DFT results

crystal  case  method  remark  result
transfer of one hydrogen atom from AlH(CH₃)₂* to the surface, leaving Al(CH₃)₂*, on Br-modified Al₃Sc(111) (Al/Sc-terminated, 8.6 preadsorbed Br/nm²)  cell cross-section 1.16 nm^2  RPBE//rev-vdW-DF2  the layer rearranges into a higher form than its reference, and a lower one may exist; an adsorbed state may be short-lived; the saddle has no imaginary mode on a rigid slab; the top lies below the separated reactants or products  reverse activation barrier from the separately adsorbed products 1.05 eV
the reaction SiH3CH3* → CH3* + SiH3* on Co/Si-terminated CoSi(100) precovered with 0.6 iPr-dad per nm²  1.56 nm² cell, iPr-dad: 1,4-diisopropyl-1,4-diazabutadiene  r2SCAN+rVV10//rev-vdW-DF2  the same calculation in rev-vdW-DF2 missed its lab check on clean surfaces' barriers; the energy of spin polarization is rev-vdW-DF2's; the barrier may be too high, as the path starts above the reactants' lowest state; the slab's lower magnetic state isn't used  reverse activation barrier from the separately adsorbed products 1.78 eV
NH₃* → NH₂* + H* on Ir(211) precovered with 14.6 F/nm²  cell cross-section 1.09 nm^2  rev-vdW-DF2  this method missed its lab check on clean surfaces' barriers; the layer rearranges into a lower form than its reference; the layer rearranges into a higher form than its reference, and a lower one may exist; the layer has a lower arrangement that the search missed; the barrier may be too high, as the path starts above the reactants' lowest state; the surface itself rearranges  reverse activation barrier from the separately adsorbed products 1.38 eV
transfer of one hydrogen atom from CHC* to the surface, leaving C2*, on Al/Rh-terminated RhAl(110) at an initial coverage of 15.8 Al* per nm²  cell cross-section 1.01 nm^2  r2SCAN+rVV10//rev-vdW-DF2  the same calculation in rev-vdW-DF2 missed its lab check on clean surfaces' barriers; the surface itself rearranges  reverse activation barrier from the separately adsorbed products 0.59 eV; energy of the transition state less that on the clean surface, both relative to the gas 0.81 eV